Simulation summary

reaction Mo(C6H6)2* → Mo(cyclo[CCHCHCHCHCH])(C6H6)* + H* on Mo(321) precovered with 10.8 H per nm², surface cell area 1.67 nm² by harmonic transition-state theory on optB88-vdW//rev-vdW-DF2 (remark: the same calculation in rev-vdW-DF2 missed its lab check on clean surfaces' barriers; an adsorbate's ring lies on the surface, and has nearly left its metal; may be too fast, as any rise to the separated fragments isn't counted) -> log10 of the forward rate constant in s⁻¹ at 200 °C 6.4, log10 of the forward rate constant in s⁻¹ at 300 °C 7.5, log10 of the forward rate constant in s⁻¹ at 400 °C 8.3
amorphous Ni50Ta50 with one Ta atom replaced by V, mean across local environments, one per site by RPBE on r²SCAN geometries (remark: not checked against measurements; a learned potential made the glass; only 2 sites gave a value) -> energy of substitution with V and Ta chemical potentials taken from the bulk elements -0.04 eV
the reaction TaI5* → TaI4* + I* on Si-terminated TaSi2(10-12) precovered with 6.5 I per nm², 1.53 nm² cell by harmonic transition-state theory on rev-vdW-DF2 (remark: this method missed its lab check on clean surfaces' barriers; the surface itself rearranges; an adsorbed state may be short-lived; it may split as it lands; the search may have missed a lower arrangement of the layer; the barrier may be too low, as DFT didn't follow the whole path; may be too fast, as any rise to the separated fragments isn't counted) -> log10 of the forward rate constant in s⁻¹ at 200 °C 0.1, log10 of the forward rate constant in s⁻¹ at 300 °C 2.4, log10 of the forward rate constant in s⁻¹ at 400 °C 3.9
hexagonal La2O3, yttrium–vacancy defect pair (Y_La–V_O), charge +1, spin 1/2, on the O site with 6 La at a mean 2.73 Å, about Cs symmetry, nucleus: La with 7 O at 2.35 to 2.74 Å, 7.33 Å from the atom with the most spin by DD-PBE0 on HSE06 geometries -> integrated spin magnetization in the atom's Voronoi volume 0.001 electrons
aminated monoclinic-phase HfO2(001) surface with 3.8 nm⁻² bridging NH2 plus 3.8 nm⁻² bridging OH, band of the twist of NH2 bonded to two Hf (one mode per cell) at the reacting site after the step N-H* + MoO2Cl2 → N-MoO2Cl* + HCl, cell area 1.1 nm² by PBEsol (remark: not checked against measurements; the product may have lower forms; rough, from few k-points) -> total in-plane IR intensity per cell (both components added) 93 km/mol
amorphous In-Ga-Zn oxide (In:Ga:Zn = 3:1:1), O atom (bonded to 4 In; 3.93 Å from the defect) at an O vacancy with one H 2.8 Å away (charge -1; as H on metal; the missing O was bonded to 3 In; the metals nearest to the vacant site are In at 1.6 Å, In at 1.8 Å, In at 2.3 Å, In at 3.2 Å and Ga at 3.6 Å) by HSE06 on r²SCAN geometries (remark: such values missed their lab check; a learned potential made the glass; it may ionize in a larger cell; metals trap two of the electrons, and in HSE06 such forms are almost never as stable as charge +1) -> ¹⁷O quadrupole coupling C_Q (eQV_zz/h) 2.71 MHz
an extra Ga atom in amorphous HfO2, charge 0, mean over cells' lowest sites by r²SCAN+rVV10 on r²SCAN geometries (remark: not checked against measurements; a learned potential made the glass; charge or spin leaves the guest in some cells; the glass settled further in some cells) -> solution energy with respect to elemental bulk Ga 1.90 eV, formation energy with μ_Ga set to the energy of an isolated Ga atom -1.13 eV
amorphous In-Zn mixed oxide with a molar In-to-Zn ratio of 2:1, O atom (bonded to 2 In and 2 Zn; 4.00 Å from the defect) at interstitial H (charge -1; as a hydroxyl; nearest metals In at 2.6 Å, In at 2.8 Å, In at 2.8 Å, In at 2.8 Å and In at 3.2 Å) by r2SCAN (remark: such values missed their lab check; a learned potential made the glass; it may ionize in a larger cell; metals trap two of the electrons, and in HSE06 such forms are almost never as stable as charge +1; includes a lasting rearrangement of the glass) -> ¹⁷O quadrupole coupling C_Q (eQV_zz/h) 4.93 MHz, electric field gradient asymmetry parameter 0.48
excess Co atom in non-crystalline AlN, in charge state +3, E_F = (E_VBM + E_CBM)/2, averaged over the most favourable site per cell by DD-PBE0 on r²SCAN geometries (remark: not checked against measurements; a learned potential made the glass; charge or spin leaves the guest in some cells) -> formation energy with μ_Co set to the energy of an isolated Co atom -0.31 eV
(2×1)-reconstructed Ge(100) surface with each dimer atom capped by a single H, etch step (*Ge)2(*GeH)Ge(NH2) + H2O(g) → (*Ge)2Ge(NH2)(OH) + *GeH2 (H2O breaking the Ge-Ge dimer bond), 1.28 nm² surface cell by HSE06-D3(BJ)//r²SCAN+rVV10 (remark: r2SCAN+rVV10 missed its lab check on barriers) -> E_act (adsorbed reactants → TS) 1.31 eV, energy of the transition state with respect to the infinitely separated reactants 0.91 eV, reverse barrier 0.96 eV
Al replacing Si at the coincidence heterointerface of the tetragonal polymorph of WSi2, (110) face, and the Ta-terminated (0001) face of WC-prototype TaN, 1 solute per 0.71 nm², 4:9 surface unit cell match, twist angle 0.2°, TaN strain 3.1% and 2.3% by r2SCAN (remark: not checked against measurements; an idealized interface, with no sites tried inside the TaN; the host has moments that may be an artifact; the conductor would break within itself first) -> surface segregation energy from a substitutional site in bulk WSi2 to the TaN fracture surface (negative if favorable) 0.76 eV
Ta(110) with 3.3 F per nm² on its terrace, etch step *TaOF + *F → TaOF2(g) (the Ta is an adatom, and takes F from the terrace), 1.23 nm² cell by RPBE//r²SCAN+rVV10 (remark: not checked against measurements; its electronic state is in doubt; the open-shell product is less sure) -> energy change on desorption of the gaseous product 2.56 eV
SiHCl3* → SiHCl2* + Cl* on the Ni-terminated (100) surface of δ-Ni2Si (b < a < c setting) with 2.9 CH2CHCH2/nm² preadsorbed, surface cell area 1.05 nm² by optB88-vdW//rev-vdW-DF2 (remark: the same calculation in rev-vdW-DF2 missed its lab check on clean surfaces' barriers; the barrier may be too high, as the path starts above the reactants' lowest state; the layer rearranges into a higher form than its reference, and a lower one may exist) -> reverse barrier height, E_b,rev, from products at infinite separation on the surface 1.12 eV, E_TS relative to the gas-phase reactant -0.23 eV, ΔE_a,app (covered − clean), with gas-phase reference states 1.00 eV
O_i point defect near the interface of a-Al2O3 on a-InGaZnO4, depth of 4.4 Å in amorphous InGaZnO4 from interface 1, 2 O neighbor(s) in charge state +2, 2 Ga and 1 Zn neighbor(s) in charge state -2, E_F = E_VBM of a-InGaZnO4, referenced to molecular O2 by r2SCAN (remark: one site in one model; the defect moves or rebonds away from this site; not checked against measurements) -> ΔH_f (q = 0) 0.53 eV
the reaction Al(CH3)2Cl* + ZrF4* → Al(CH3)2ClF* + ZrF3* on Al-terminated D023-ZrAl3(110) by harmonic transition-state theory on optB88-vdW//rev-vdW-DF2 (remark: the same calculation in rev-vdW-DF2 missed its lab check on barriers; only an estimate, as no saddle converged; further bonds break past the saddle) -> log10 of the forward reaction rate per site in s⁻¹ at unit coverages and 200 °C -1.1, log10 of the forward reaction rate per site in s⁻¹ at unit coverages and 300 °C 1.5, log10 of the forward reaction rate per site in s⁻¹ at unit coverages and 400 °C 3.3, log10 of the reverse rate constant in s⁻¹ at 300 °C, per site at unit coverages 4.3
reaction Al(CH3CH(CH2)CH3)3* → Al(CH3CH(CH2)CH3)2* + CH3CH(CH2)CH3* on Al/Ni-terminated NiAl(110) precovered with 1.2 iPr-dad per nm², 1.64 nm² cell, iPr-dad: 1,4-diisopropyl-1,4-diazabutadiene by RPBE//rev-vdW-DF2 (remark: it binds differently on the clean surface) -> ΔE_a,app (covered − clean), with gas-phase reference states 1.67 eV
4H-SiC (space group P6_3mc, no. 186), vanadium substitutional on silicon complexed with a hydrogen interstitial, 4H polytype, charge +1, spin 1/2, on the quasi-cubic site of Si, about C1 symmetry, nucleus: V with 1 H at 1.85 Å, 4 C at 1.89 to 2.19 Å and 3 Si at 2.55 to 2.62 Å, part of the defect and with the most spin by PBEsol on HSE06 geometries (remark: not checked against measurements) -> ⁵¹V nuclear quadrupole coupling constant (NQCC) -8.56 MHz
luzonite Ga0.75Al0.25As, beryllium substitutional on aluminum, ordered alloy by r2SCAN -> Bader charge on Be for defect charge state q = -1 1.57 e
Hf-site co-substituted SrHfO3 perovskite (1 In + 1 Nb, 8-f.u. cell), space group P-1, lowest-energy configuration sampled, fully relaxed at zero pressure by LDA (remark: not checked against measurements) -> calculated bandgap 2.9 eV
ZrSiO4 (space group I41/amd), N on O's site next to P on Si's site, charge -1, spin 1/2, about C1 symmetry, nucleus: O with 1 Si at 1.61 Å and 2 Zr at 2.19 to 2.20 Å, 2.2 Å from the atom with the most spin by HSE06 (remark: this charge is never the stable one) -> isotropic ¹⁷O hyperfine constant A_iso 6.54 MHz, ¹⁷O dipolar hyperfine coupling T (A∥ = a_iso + 2T) -1.68 MHz, integrated spin magnetization in the atom's Voronoi volume 0.040 electrons, l = 0 projected spin population in the atom's PAW sphere -0.001 electrons, PAW-sphere p spin population of the atom 0.001 electrons
non-crystalline In–Ga–Zn oxide with [In]:[Ga]:[Zn] = 2:1:2, O atom (of a hydroxyl; neighbours Ga at 1.92 Å (which has 4 O), In at 2.15 Å (6 O); H at 0.989 Å; 0.99 Å from the defect) at an O vacancy holding two H (charge +2; as one H on metal and a hydroxyl; the missing O was bonded to 1 In, 1 Ga and 1 Zn; nearest metals Ga at 1.7 Å, In at 2.3 Å, Zn at 2.4 Å, In at 3.3 Å and Zn at 3.4 Å) by r2SCAN (remark: not checked against measurements; a learned potential made the glass; without the cell's charged background, about 0.2 eV higher per unit of positive charge; with the core hole its sign may differ) -> O 1s binding energy shift in the initial-state approximation, relative to the O mean in the pristine film 0.91 eV, change in the atom's initial-state O 1s binding energy on introducing the defect 1.16 eV
amorphous Ga-Zn mixed oxide with a molar Ga-to-Zn ratio of 1:2, O atom (bonded to 1 Ga and 2 Zn; 3.37 Å from the defect) at an O vacancy holding one H (charge +1; as H on metal; the missing O was bonded to 1 Ga and 3 Zn; nearest metals Ga at 1.9 Å, Zn at 2.0 Å, Zn at 2.5 Å, Zn at 2.6 Å and Zn at 3.5 Å) by HSE06 on r²SCAN geometries (remark: such values missed their lab check; a learned potential made the glass) -> ¹⁷O quadrupole coupling C_Q (eQV_zz/h) 5.90 MHz
Si–N bond cleavage in water of the SiON model cluster Si(OSiH3)(NH2)2–NHSiH3 by OH⁻ accompanied by N(CH3)4⁺, 3 additional explicit water molecules, 1 M preassociated etchant, associative pathway by LC-ωPBE-D3(BJ)/SMD//B3LYP-D4 (remark: this method missed its lab check; the change with temperature is unreliable; probably overstates the barrier, as another protonated group would leave first; ωB97M-V's Si-N barriers are far below those from measured etch rates) -> common logarithm of the transition-state theory (TST) rate per bond per second with 1 molar pre-associated etchant at 80 °C 2.6
TiO2-terminated tetragonal SrTiO3 (001), originally clean, after adsorbing 5.0 HBr per square nanometre, 1.21 nm² surface cell by r²SCAN+rVV10 (remark: a rebuilt layer, which a real surface needn't reach; from a provisional projection) -> average ICOHP of the intact O–Ti back bonds before surface modification (lifted surface O bonded to 2 added H) -5.69 eV, mean post-modification ICOHP of the unbroken back bonds to titanium for a lifted surface oxygen atom bonded to 2 of the added hydrogen atoms -2.79 eV